Calculated properties

PBE0-D3(BJ)//ωB97X-D3(BJ) run on gaseous Zr(NMe2)3(SMe), name: tris(dimethylamido)(methanethiolato)zirconium (remark: not checked against measurements) finished: vertical ionization energy = 7.38 eV, adiabatic ionization energy = 6.93 eV, EA (adiabatic) = 0.03 eV, VDE of the anion = 0.49 eV
r2SCAN on HSE06 geometries run on 2H-aluminium nitride, S_N–V_N complex, charge +1, spin 1/2, about C1 symmetry, nucleus: Al with 2 N at 1.87 to 1.88 Å and 1 S at 2.27 Å, with the most spin finished: quadrupole coupling constant CQ(²⁷Al) = 9.62 MHz, Voronoi atomic spin population ρ = 0.207 electrons
HSE06 run on isolated Au adatom on a freestanding 2H-phase WSe₂ monolayer biaxially stretched by 4% finished: equilibrium charge state at midgap = 0.00 e, most positive stable charge state = 1 e, minimum stable defect charge q_min = 0.00 e
DD-PBE0 on HSE06 geometries run on α-quartz germanium(IV) oxide, Hf_Ge, defect charge +1, electron spin 1/2, point symmetry ~C1 finished: total germanium spin population = -0.01 electrons, total hafnium spin population = -0.02 electrons, total oxygen spin population = 1.03 electrons
optB86b-vdW on r2SCAN geometries run on Ni₂Al₃ (space group P-3m1, no. 164), Al vacancy diffusion, self-diffusion (remark: not checked against measurements; activation energies built on it missed their lab check) finished: Em in the (001) plane = 0.56 eV, upper-bound activation energy for migration in three dimensions = 0.89 eV
RPBE on r2SCAN geometries run on RuSi (ruthenium monosilicide) (space group Pm-3m, no. 221), Nb_Ru, Δμi ≤ 0 and vacancy E_f ≥ 0 as the only bounds on the rich limits, no limits from other compounds (remark: not checked against measurements; may not be converged with the cell's size) finished: Nb impurity formation energy in the Ru-rich limit, referenced to bulk Nb = 0.58 eV, Nb impurity formation energy in the Si-rich limit, referenced to bulk Nb = 0.11 eV
r2SCAN run on amorphous Ga-Zn oxide (Ga:Zn = 1:5), O atom (bonded to 3 Zn; 3.07 Å from the defect) at an O vacancy with one H 2.5 Å away (charge -1; as H on metal; the missing O was bonded to 1 Ga and 3 Zn; the metals nearest to the vacant site are Ga at 1.6 Å, Zn at 1.6 Å, Zn at 1.7 Å, Zn at 2.5 Å and Ga at 3.2 Å) (remark: not checked against measurements; a learned potential made the glass; metals trap two of the electrons, and in HSE06 such forms are almost never as stable as charge +1; without the cell's charged background, about 0.2 eV higher per unit of positive charge; with the core hole its sign may differ) finished: O 1s XPS binding energy shift (initial-state approximation) referenced to the mean of all O sites in the defect-free film = -0.46 eV, initial-state O 1s core-level shift (CLS) from the same atom's binding energy in the pristine structure = -0.27 eV
r2SCAN run on an N vacancy near the interface of SiO2 on GaN(1-100), 0.5 Å into the GaN from interface 1, at a site bonded to 3 Ga + 1 Si, Fermi level at the VBM of GaN, against N2 molecules (remark: one site in one model; includes a wider rearrangement of the stack; not checked against measurements) finished: defect formation energy in charge state +2 = 0.86 eV, defect formation energy in charge state +1 = 1.68 eV
r2SCAN run on HfN (hafnium(III) nitride) (space group Fm-3m, no. 225), Pd diffusion via vacancies, N-site substitutional–vacancy pair, vacancy also on the N site (remark: not checked against measurements) finished: vacancy–solute binding energy, positive for attraction = 0.05 eV
r2SCAN+rVV10//rev-vdW-DF2 run on reaction Ir(MeCp)(cod)* → Ir(cod)* + (MeCp)* on Ir(111) precovered with 3.7 NH per nm², 1.61 nm² cell, cod: 1,5-cyclooctadiene (remark: the same calculation in rev-vdW-DF2 missed its lab check on clean surfaces' barriers; the layer has a lower arrangement that the search missed; the barrier may be too high, as the path starts above the reactants' lowest state; the search may have missed a lower arrangement of the layer; the saddle is mainly another motion than the bond's breaking) finished: intrinsic activation energy of the surface step, from the adsorbed reactant = 1.49 eV, transition-state energy relative to the gas-phase reactant = 0.17 eV
CCSD(T)//ωB97X-D3(BJ) run on gas-phase ion-pair formation e⁻ + LaH(OEt)2 → LaH(OEt)⁺ + OEt⁻ + e⁻ (remark: not checked against measurements) finished: thermochemical onset at 0 K = 8.27 eV
r2SCAN run on amorphous indium gallium zinc oxide with an atomic ratio of In:Ga:Zn = 1:1:2, Ga atom (bonded to 4 O; to 5 O without the defect; 3.18 Å from the defect) at interstitial H (charge -1; as H on metal; nearest metals Zn at 1.7 Å, Ga at 1.7 Å, Zn at 2.6 Å, Ga at 3.2 Å and In at 3.3 Å) (remark: not checked against measurements; a learned potential made the glass; usually not the lowest form at this charge; includes a lasting rearrangement of the glass; without the cell's charged background, about 0.2 eV higher per unit of positive charge; with the core hole its sign may differ) finished: Ga 1s XPS binding energy shift (initial-state approximation) referenced to the mean of all Ga sites in the defect-free film = 0.09 eV, initial-state Ga 1s core-level shift (CLS) from the same atom's binding energy in the pristine structure = -0.18 eV
r2SCAN run on extra nickel atom in organosilicate glass (SiCOH) with one methyl group per three Si, in the 0 charge state, mean over the most stable site of each cell (remark: the glass is a bond-switching model) finished: Bader charge of Ni = -0.06 e, spin moment of the whole cell (N↑ − N↓) = 0.0 μB
PBEsol on r2SCAN geometries run on TiSi (titanium monosilicide) (space group Pnma, no. 62), W diffusion via vacancies, Ti-site substitution plus Ti vacancy, b < c < a cell convention, element-rich limits at the elemental phases or spontaneous vacancy onset, ignoring other compounds (remark: the same calculation in r2SCAN missed its lab check; diffusion in real samples may be far faster) finished: diffusion activation energy at the equilibrium vacancy concentration under Ti-rich conditions = 7.29 eV, diffusion activation energy at the equilibrium vacancy concentration under Si-rich conditions = 5.58 eV
r2SCAN run on SiC (carborundum) (space group F-43m, no. 216), [221] tensile deformation with full transverse and shear relaxation finished: min. phonon freq. (15% tensile strain, small-supercell q-points, excl. Γ acoustic modes, imaginary if < 0) = 7.89 THz
PBEsol ΔSCF on HSE06 geometries run on HfO2/SiO2 on Si(110), O atom (bonded to 1 Si at 1.63 Å and 2 Hf at 2.10 to 2.40 Å; 2.3 Å from the defect's centre; 0.3 Å into the amorphous HfO2 from the SiO2/HfO2 interface nearest the channel's upper face) at an O vacancy (charge 0; 0.9 Å into the amorphous HfO2 from the SiO2/HfO2 interface nearest the channel's upper face) in a stack (remark: atoms' shifts narrowly missed their lab check; one small model of the interface) finished: O 1s BE shift vs. the same atom without the defect = 0.35 eV, initial-state component of the O 1s CLS vs. the same atom in the defect-free cell = 0.48 eV, screening part of the defect-induced O 1s core-level shift (same atom, with vs. without the defect) = -0.13 eV
PBEsol on r2SCAN geometries run on Al₃Sc (scandium trialuminide) (space group Pm-3m, no. 221), Re_Al, Δμi ≤ 0 and vacancy E_f ≥ 0 as the only bounds on the rich limits, no limits from other compounds (remark: not checked against measurements) finished: Re impurity formation energy in the Al-rich limit, referenced to bulk Re = 0.64 eV, Re impurity formation energy in the Sc-rich limit, referenced to bulk Re = 0.01 eV
ωB97M-V//r2SCAN+rVV10 run on MnCl₂ (10-14), reaction Mn* + 2 Cl* + en(g) → Mn vacancy + MnCl2(en)(g) (en = ethylenediamine) at a top Mn atom (originally bonded to 5 Cl), 1.58 nm² surface cell (remark: not checked against measurements) finished: ΔE_rxn per atom removed (overall reaction) = 1.10 eV
optB88-vdW on rev-vdW-DF2 geometries run on (111) face of bare platinum, ordered monolayer of the amine C10H6F17N (R-NH2 → RNH2*, R = 1H,1H,2H,2H-perfluorodecyl), surface density 3.75 molecules per nm², 1 in each cell (remark: not checked against measurements; noisy by about 0.05 eV) finished: work function of the surface without the monolayer = 5.98 eV
r2SCAN run on amorphous gallium-zinc oxide (1:1 Ga:Zn), Ga atom (neighbours O at 1.82, 1.82, 1.86 and 1.91 Å; nearest metal Ga at 2.99 Å; 4.97 Å from the defect) at an O vacancy holding one H (charge 0; as H on metal; the missing O was bonded to 1 Ga and 2 Zn; nearest metals Zn at 1.6 Å, Ga at 1.9 Å, Zn at 1.9 Å, Ga at 3.3 Å and Ga at 3.4 Å) (remark: a learned potential made the glass; this form is never the stable one in HSE06) finished: s contribution to the local spin moment in the PAW sphere = 0.006 electrons, p component of the local spin magnetization in the PAW sphere = 0.007 electrons, d contribution to the atomic spin moment inside the PAW sphere = 0.002 electrons
ωB97M-V//r2SCAN+rVV10 run on hydroxylated α-Al₂O₃(0001) with 15.3 bridging OH/nm², reaction O-H* + CoCp(CO)2 → O-Co(CO)2* + CpH (first ligand exchange), 1.37 nm² surface cell (remark: r2SCAN+rVV10 missed its lab check on barriers) finished: energy barrier measured from the adsorbed state = 3.00 eV, transition-state energy relative to the separated reactants = 2.16 eV, activation energy of the reverse reaction starting from the adsorbed products = 0.35 eV
ωB97X-D3(BJ) run on reactant-side complex (gas-phase ligand exchange, InHF₂ + BH₃ → InH₂F + BH₂F), in the singlet electronic state finished: B–F distance (bond formed in the reaction) = 3.70 Å, Mayer bond order of the new B–F bond made by the reaction = 0.00
r2SCAN+rVV10 run on initially bare tetragonal SrTiO3(001), SrO-ended, after replacing 0.8 O per nm² by S, 1.21 nm² surface cell (remark: from a provisional projection) finished: avg. S–Ti ICOHP, added S bonded to 4 Sr and 1 Ti = -1.64 eV, average ICOBI bond order of the S–Ti bonds of added S bonded to 4 Sr and 1 Ti = 0.35, average ICOHP per S–Sr bond, added S bound to 4 Sr and 1 Ti = -1.13 eV, average ICOBI bond order of the S–Sr bonds of added S bonded to 4 Sr and 1 Ti = 0.19
r2SCAN on HSE06 geometries run on zircon-type ZrSiO₄, Al_Si–Al_Si complex, charge -1, spin 1/2, about Cs symmetry, nucleus: O with 1 Al at 1.81 Å and 2 Zr at 2.22 to 2.34 Å, with the most spin (remark: this charge is never the stable one) finished: quadrupolar coupling constant χ of oxygen-17 = -10.7 MHz, Voronoi atomic spin population ρ = 0.651 electrons
r2SCAN run on additional F atom in a-W₆₄B₂₀N₁₆, in one cell, at the highest saddle of the easiest endless path, with nearby atoms W 2.02, W 2.07, W 2.31, W 2.41 Å away (remark: a learned potential made the glass) finished: Bader charge on F = -0.80 e, partial atomic volume Ω_F (rough estimate) = 13.7 Å³, largest displacement magnitude among host atoms (on B) = 0.64 Å
a mean-field microkinetic model on optB88-vdW//rev-vdW-DF2 (worse than guessing on published processes) run on thermal ALD of NiSi on Ni/Si-terminated NiSi(010) (axes b < a < c) from NiCp(NO), then SiCl4, then H2, doses: 10 Pa for 2 s then 100 Pa for 10 s then 100 Pa for 10 s, with 5 s purges (remark: this model missed its lab check; growth from the precursor alone may be false; the model has no sink for the precursor's carbon, so any that stays limits growth; saturation is unsure, as dense layers rebuild the surface; no growth of NiSi, with solid SiO2 favoured; that may be false, as this functional puts deposition too far uphill; not yet steady) finished: net Ni growth per cycle at 300 °C = 0.00 atoms/nm², net Si growth per cycle at 300 °C = 0.00 atoms/nm², net Ni growth per cycle at 400 °C = 0.031 atoms/nm², net Si growth per cycle at 400 °C = 0.031 atoms/nm²
RPBE//r2SCAN+rVV10 run on β-Si₃N₄(0001) bearing 6.0 NH₂ groups and 6.0 NH groups per nm², reaction N-SiH2(NEt2)* + NH2 → N-SiH2(NH2)* + NEt2 (ligand's substitution by a radical; following N-H* + SiH2(NEt2)2 → N-SiH2(NEt2)* + HNEt2; the grafted Si is bonded to one NH of the surface), 1.50 nm² surface cell (remark: not checked against measurements; the surface has already gained unpaired spins) finished: E_ads of the unreacted molecule (negative = bound) = 0.00 eV
r2SCAN+rVV10 with HSE06 band edges run on galena (lead monosulfide) (space group Fm-3m, no. 225), Naᵢ, best-case growth conditions for incorporation, μ_Na = -1.24 eV with the elemental standard state as zero (remark: a lower state may be missing; not checked against measurements) finished: charge-state +1 formation energy (EF at the VB maximum) = 0.65 eV, energy of defect formation with the Fermi level at the gap centre = 1.05 eV
r2SCAN run on Ti2N (space group P42/mnm), interstitial He, another low site, He next to 4 Ti and 4 N, 1.93 Å from the nearest ideal Ti site (remark: rough, from a coarse k-mesh) finished: defect relaxation volume = 2.8 Å³
HSE06 run on β-gallium sesquioxide (space group C2/m, no. 12), vanadium-on-Ga substitution, charge 0, spin 1, on the Ga site with 6 O at a mean 2.00 Å, about Cs symmetry, nucleus: Ga with 4 O at 1.83 to 1.86 Å, 3.43 Å from the atom with the most spin, mean of 2 alike (remark: the isotropic part lacks core polarization) finished: ⁶⁹Ga principal hyperfine coupling constant (smallest in magnitude) = 5.49 MHz, gallium-69 hyperfine parameter along the principal axis of second-strongest coupling = 5.57 MHz, largest-magnitude principal value of the ⁶⁹Ga hyperfine tensor = 7.37 MHz
r2SCAN on HSE06 geometries run on HfZrO₄ (hafnium zirconate) (space group Pc, no. 7), Si_Hf–Oᵢ complex, polar orthorhombic phase, Hf and Zr in alternate (001) planes, charge +1, spin 1/2, about C1 symmetry, nucleus: O with 1 Si at 1.88 Å, 1 Hf at 2.09 Å and 1 Zr at 2.19 Å, 2.43 Å from the atom with the most spin (remark: this charge is never the stable one) finished: quadrupolar coupling constant χ of oxygen-17 = -3.29 MHz, Voronoi atomic spin population ρ = 0.038 electrons
LDA run on bilayer of ZrSSe (S-Zr-Se from the bottom) on GaSe sliding from AbbA BaC to AbbA CbA stacking, stacking listed bottom to top, anions in uppercase, layers strained to a common in-plane lattice constant (remark: not checked against measurements) finished: peak interlayer shear stress (out of AbbA CbA stacking) = 458 MPa